LC-ωPBE-D3(BJ)/SMD//B3LYP-D4 gives the aqueous cleavage of the Si-Ge bond of SiH2(GeH3)-GeH3 (a cluster model of SiGe) by HF (4 further explicit waters, etchant at 1 mol/L, associative path) (remark: this method missed its lab check; the change with temperature is unreliable; a structure keeps a stray imaginary mode; ωB97M-V's barriers for Ge and SiGe are far above those from measured etch rates) a base-10 logarithm of the per-bond Eyring rate in s⁻¹ at 80 °C and an etchant concentration of 1 mol L⁻¹ of -5.5.
PBEsol on HSE06 geometries predicts that W on In's site with added H (charge +4; at the interface; nearest its centre are O at 0.9 Å, H at 1.5 Å and W at 1.5 Å) in a stack of amorphous Al2O3 on bixbyite In2O3(001) (remark: atoms' shifts narrowly missed their lab check; one small model of the interface; includes a wider rearrangement of the stack) has a defect-induced initial-state O 1s core-level shift for one atom 0.9 Å from the defect center of 2.67 eV, a defect-induced initial-state O 1s core-level shift for one atom 2.3 Å from the defect center of 2.49 eV, a defect-induced initial-state O 1s binding-energy shift for one atom 2.4 Å from the defect center (lower-valued of 2 site types at that distance) of 1.64 eV, an initial-state O 1s core-level shift (CLS) in binding energy due to the defect for a single atom at 2.4 Å from its centre (higher in value of 2 inequivalent sites there) of 1.78 eV, a defect-induced initial-state Al 2p core-level shift for one atom 2.6 Å from the defect center of 1.22 eV and a defect-induced initial-state O 1s core-level shift for one atom 2.6 Å from the defect center of 0.23 eV.
DFT-r2SCAN predicts that an Ge atom dissolved interstitially in amorphous SiBCN with 8% H content (charge state +2, ground-state site in each structural model, averaged over models) (remark: the glass is a bond-switching model; the guest binds to a flaw of the glass in some cells) has a net Bader charge of Ge of 1.04 e and a total magnetic moment of 0.0 Bohr magnetons.
RPBE on rescaled rev-vdW-DF2 geometries predicts that interstitial S in the subsurface of Al/Rh-terminated RhAl(110) (1.3 × 10¹⁴ S atoms/cm², most stable position in the 2.15–4.3 Å depth range) (remark: the same calculation in rev-vdW-DF2 missed its lab check on pure metals; metastable, as a structure with a displaced host atom lies lower) has an absorption energy (S referenced to gas-phase H₂S − H₂, negative = exothermic) of 5.01 eV and an energy relative to the adsorbed state S* of 6.12 eV.
PBEsol on r²SCAN geometries gives vacancy-mediated Ca diffusion in RuSi (Pm3̄m) (substitutional on the Ru site, paired with V_Ru) (remark: the same calculation in r2SCAN missed its lab check; may not be converged with the cell's size; an upper bound) an extrinsic diffusion activation energy (fixed vacancy concentration) of 3.21 eV.
transition-state theory with Eckart tunneling on r²SCAN-D4//ωB97X-D3(BJ) predicts that the gas-phase abstraction Ru(cod)(CO)3 + CH3 → Ru(cyclo[CH2CH2CHCHCH2CHCHCH])(CO)3 + CH4 (cod: 1,5-cyclooctadiene) (remark: not checked against measurements) has a log10 of the high-pressure-limit rate constant (cm³ molecule⁻¹ s⁻¹) at 100 °C of -14.7, a log10 of the high-pressure-limit rate constant (cm³ molecule⁻¹ s⁻¹) at 200 °C of -14.5, a log10 of the high-pressure-limit rate constant (cm³ molecule⁻¹ s⁻¹) at 300 °C of -14.2 and a log10 of the high-pressure-limit rate constant (cm³ molecule⁻¹ s⁻¹) at 400 °C of -14.1.
DFT-HSE06 predicts that Os_Ga in GaN (charge +2, spin 1/2, about Cs symmetry, nucleus: Ga with 4 N at 1.91 to 2.05 Å, 3.21 Å from the atom with the most spin, mean of 2 alike) has a ⁶⁹Ga quadrupolar coupling constant C_Q of 33.9 MHz, an EFG asymmetry parameter η of 0.17, an integrated spin magnetization in the atom's Voronoi volume of 0.011 electrons, an atomic s spin population ρ_s (PAW sphere) of 0.003 electrons, a p-projected spin magnetization within the atom's PAW sphere of 0.009 electrons and a d-projected spin magnetization within the atom's PAW sphere of 0.002 electrons.
DFT-r2SCAN gives vacancy-mediated Bi diffusion in V₂N (P3̄1m) (on the V sublattice, in a pair with one V vacancy) (remark: not checked against measurements; the host rearranges differently round the pair and the lone vacancy) an impurity–vacancy binding energy (positive if attractive) of 3.11 eV.
RPBE on r²SCAN geometries predicts that amorphous Ta₃₆Si₁₄N₅₀ with one added Re atom (initial guess: largest voids, structure relaxed, mean across sites) (remark: the same calculation in r2SCAN missed its lab check; a learned potential made the glass; the electronic state varies in some hops; the glass settled further at some sites; an estimate, as the glass settled further at some sites; single hops understate the barrier to diffusion) has an E_sol(TS) of the lowest-barrier hop, ref. bulk Re of 2.75 eV.
DFT-HSE06 predicts that Ni_La in hexagonal La₂O₃ (P3̄m1) (net spin moment: 5 μB for charge +2, 4 μB for charge +1) (remark: the same atoms are lower as another defect; the spin is unsure) has a total mass-weighted distortion ΔQ (+2/+1) of 5.98 amu^½ Å and a maximum ionic displacement between the +2 and +1 charge states of 0.74 Å.
B3LYP-D4/C-PCM gives the cleavage of the Si–H bond in SiH(SiH₃)F-H (Si cluster model) by aqueous OH⁻ (3 extra explicit H2O, [etchant] = 1 M, associative pathway) (remark: this method missed its lab check; another path, with a much lower barrier, may be taken instead; rough, as its top isn't a saddle) a Gibbs free energy increase at 25 °C between the two points that define the ωB97M-V barrier of 45.4 kJ mol⁻¹.
r²SCAN+rVV10 on r²SCAN geometries gives yttrium interstitial in hydrogenated SiCN glass, 21 at.% hydrogen (Fermi level at the middle of the band gap) (remark: not checked against measurements; the glass is a bond-switching model; the guest binds to a flaw of the glass in some cells) a ground-state charge state of 1 e.
DD-PBE0 on HSE06 geometries predicts that C_N–C_N in h-BN (at the measured lattice, charge +1, spin 1/2, about C2v symmetry, nucleus: B with 3 N at 1.43 to 1.46 Å, 2.92 Å from the atom with the most spin, mean of 2 alike) has an isotropic hyperfine parameter a for ¹¹B of -3.22 MHz, an axial part b of the boron-11 hyperfine tensor (where A∥ = a + 2b) of -0.66 MHz, a boron-11 quadrupole coupling constant (QCC) of 3.80 MHz and an integrated spin magnetization in the atom's Voronoi volume of 0.009 electrons.
rev-vdW-DF2 predicts that a parallel bilayer of Bi2SeTe2 in AbCaB AbCaB stacking (sites lettered from the bottom, anions in capitals) (remark: not checked against measurements) has a valence-band maximum (VBM) vs. vacuum above the slab of -5.385 eV and an E_C − E_vac,top of -4.766 eV.
PBEsol on HSE06 geometries gives Hᵢ–Cl_O in monoclinic ZrO₂ (P2₁/c) (charge -1, spin 1/2, on the O site with 3 Zr at a mean 2.09 Å, about C1 symmetry, nucleus: O with 4 Zr at 2.14 to 2.23 Å, 2.17 Å from the atom with the most spin) a ¹⁷O isotropic hyperfine coupling constant of 1.32 MHz, an anisotropic ¹⁷O hyperfine coupling constant b (A∥ = a + 2b) of -2.43 MHz, a ¹⁷O nuclear quadrupole coupling e²Qq/h of -0.80 MHz and an integrated spin magnetization in the atom's Voronoi volume of 0.031 electrons.
r²SCAN+rVV10 gives the ligand transfer Cl* + HI → I* + HCl, which hands I to a top Hf atom (originally bonded to 4 O and 3 Cl) on chlorinated monoclinic HfO2(-111), with 9.2 Cl per nm² (1.31 nm² cell) (remark: includes the strain of a crowded layer; the saddle may be that of another motion) a q_TS(Hf) of the reacting atom (Bader) of 2.55 e, a q_TS(Cl) of the reacting atom (Bader) of -0.29 e, a q_TS(H) of the reacting atom (Bader) of 0.32 e and a q_TS(I) of the reacting atom (Bader) of -0.53 e.